formula; space group; case; functional; remark; result; lab value
MoSi2-type FeAl2(110) surface; I4/mmm; 10.5 Å thick film; DFT (PBEsol); doubtful; work function 4.46 eV; -
In2AlSbAs2; I-4m2; neutral vacancy on the Al sublattice (V_Al), -3% biaxial strain in the (001) plane of the ordered structure, 30-atom supercell; DFT (PBE); doubtful; "net spin moment of the cell 0.000 μB; largest spin moment on one atom 0.000 μB"; -
CdMg2ZnSe4; P-42m; -; DFT (PBE); -; formation energy -0.95 eV per atom; -
HfCoNiSi2(100) surface; I-4m2; 7.5 Å thick film; RPBE; -; work function 4.06 eV; -
NiTi; -; (010) film, about 10 Å thick, with Pd for the outermost Ni; DFT (PBEsol); -; "mean distance to the nearest neighbour 2.474 Å; height between the outermost atoms 8.268 Å; distance from a replaced site to the nearest atom of the rest of the film 2.488 Å"; -
LaYO3; P3m1; (11-20) surface, 5.7 Å film; DFT (PBE); -; ionization energy 3.84 eV; -
Cd5HgS3TeSe2; Pm; -; PET-OMAD-S+D3(BJ) (machine-learned potential); -; "shear modulus (Hill average) 14.17 GPa; Young's modulus (Hill average) 39.24 GPa; highest zone-centre vibration of the computed cell 293.2 cm⁻¹; energy of mixing from Cd5HgS3Te3 and Cd5HgS3Se3 in the Pm structure 0.683 meV/atom; Poisson's ratio (Hill average) 0.385; longitudinal speed of sound in a polycrystal 3.560 km/s"; -
NbSn2S3Se3; P3m1; -; PBE+D3(BJ); -; density of states within about 0.4 eV of the Fermi level 0.235 states/eV per atom; -
B3As2Sb; Imm2; Ge at the As position (Ge_As), 1 of 10 replaced; MACE-MPA-0 (machine-learned potential); -; substitution energy 0.70 eV; -
La5Y3O8H8; P-4m2; -; DFT-LDA; doubtful; electron effective mass 1.74 electron masses; -
Ga5BAs6; Pmm2; Se substituting for As (site 4 of 4), 1 in 12; DFT (PBEsol); -; "calculated widest gap near the Fermi level 0.281 eV; calculated gap between filled and empty levels 0.000 eV"; -
Hf4CN3(11-20) surface; R-3m; 6.4 Å thick film; revPBE; -; density of states within about 0.2 eV of the Fermi level 0.427 states/eV per atom; -
TaRu2Al; P4/mmm; (110) surface, 4.4 Å film; DFT-LDA; doubtful: it includes the strain energy of another functional's geometry; surface energy 2.73 J/m²; -
Zr3C2; R-3c; -; MS2; -; density of states within about 0.4 eV of the Fermi level 0.563 states/eV per atom; -
MgHgZn3S5; R3m; -; PBE+D3; -; hole mass (harmonic mean over directions) 0.502 m_e; -
chalcopyrite copper aluminum disulfide; -; Cd at the Cu position (Cd_Cu), 1 of 8 replaced; DFT (PBE); -; "lattice constant a 5.404 Å; lattice constant c 10.60 Å; mean distance from the doped site to its 4 nearest neighbours 2.555 Å; change in volume per atom 3.115 %"; -
Li7Sn2; Cmmm; neutral vacancy on the Sn sublattice (V_Sn) (next to 14 Li), supercell of 36 atoms, under lithium-rich conditions; LAK; doubtful: it includes the strain energy of another functional's geometry; formation energy 0.95 eV; -
BN (boron nitride); P-6m2; nanosheet, N = 3 layers; DFT-LDA; -; electron affinity 1.76 eV; BN (cubic, F-43m): electron affinity -0.3 eV
Sc3Al2N5; C2/m; -; DFT (PBEsol); -; static dielectric constant 43.4; -
CaAl2CGe; P3m1; neutral vacancy on the Al sublattice (V_Al) (4-fold site), 30-atom cell, chemical potentials of the pure elements; DFT (PBE); -; formation energy 0.66 eV; -
B2 LiHg(110) surface; -; 9.2 Å thick film; r2SCAN meta-GGA; -; density of states within about 0.2 eV of the Fermi level 0.354 states/eV per atom; -
WC-type molybdenum phosphide(11-20) surface; -; 9.7 Å thick film; DFT (PBEsol); -; work function 4.64 eV; -
TiIrSi2; P21/m; -; r2SCAN meta-GGA; -; "lattice constant a 4.685 Å; lattice constant b 3.981 Å; lattice constant c 6.163 Å"; -
Ag2CuSn; Pmn21; -; DFT (PBEsol); -; "lattice constant a 4.603 Å; lattice constant b 4.979 Å; lattice constant c 5.858 Å; density 9.847 g/cm³; mean distance to the nearest neighbour 2.806 Å; shortest distance between two atoms 2.797 Å"; -